{"formula": "tetragonal Sr2Mg4GaSn3 intermetallic", "sg": "P-4m2", "xc": "r2SCAN", "average Bader volume of Sr [Å3]": 22.1, "average Bader volume of Mg [Å3]": 8.2, "average Bader volume of Ga [Å3]": 35.5, "average Bader volume of Sn [Å3]": 52.4}
{"formula": "wurtzite CdO", "sg": "P63mc", "xc": "r2SCAN", "average Bader volume of Cd [Å3]": 17.6, "average Bader volume of O [Å3]": 14.9}
{"formula": "orthorhombic K2ScCl5 (potassium scandium chloride)", "sg": "Pnma", "xc": "r2SCAN+rVV10", "average Bader volume of K [Å3]": 21.9, "average Bader volume of Sc [Å3]": 9.5, "average Bader volume of Cl [Å3]": 32.3}
{"formula": "Hf4ZnIn2", "sg": "Cmmm", "xc": "r2SCAN", "average Bader volume of Hf [Å3]": 19.5, "average Bader volume of Zn [Å3]": 19.9, "average Bader volume of In [Å3]": 26.2}
{"formula": "rhombohedral Cs3K2CuP2 (cesium potassium copper phosphide)", "sg": "R-3m", "xc": "r2SCAN+rVV10", "average Bader volume of Cs [Å3]": 35.6, "average Bader volume of K [Å3]": 22.3, "average Bader volume of Cu [Å3]": 19.9, "average Bader volume of P [Å3]": 44.0}
{"formula": "tetragonal La5Ga2Ge (lanthanum gallium germanide)", "sg": "I4/mcm", "xc": "r2SCAN", "average Bader volume of La [Å3]": 27.6, "average Bader volume of Ga [Å3]": 30.8, "average Bader volume of Ge [Å3]": 36.3}
{"formula": "hexagonal Mg2IrAl3 intermetallic", "sg": "P63/mmc", "xc": "r2SCAN", "average Bader volume of Mg [Å3]": 6.2, "average Bader volume of Ir [Å3]": 43.3, "average Bader volume of Al [Å3]": 14.7}
{"formula": "Cr4OF11", "sg": "P2", "xc": "r2SCAN+U", "average Bader volume of Cr [Å3]": 7.3, "average Bader volume of O [Å3]": 13.2, "average Bader volume of F [Å3]": 12.8}
{"formula": "HfCuGe2", "sg": "P4/nmm", "xc": "r2SCAN", "average Bader volume of Hf [Å3]": 14.0, "average Bader volume of Cu [Å3]": 12.7, "average Bader volume of Ge [Å3]": 18.9}
{"formula": "monoclinic Mg3Ag8 intermetallic", "sg": "C2/m", "xc": "r2SCAN", "average Bader volume of Mg [Å3]": 6.2, "average Bader volume of Ag [Å3]": 21.7}
{"formula": "orthorhombic ScTa2Ru5B2 (scandium tantalum ruthenium boride)", "sg": "Cmmm", "xc": "r2SCAN", "average Bader volume of Sc [Å3]": 10.0, "average Bader volume of Ta [Å3]": 12.8, "average Bader volume of Ru [Å3]": 16.6, "average Bader volume of B [Å3]": 7.7}
{"formula": "orthorhombic LaCu3Al2 intermetallic", "sg": "Cmcm", "xc": "r2SCAN", "average Bader volume of La [Å3]": 23.1, "average Bader volume of Cu [Å3]": 20.6, "average Bader volume of Al [Å3]": 9.8}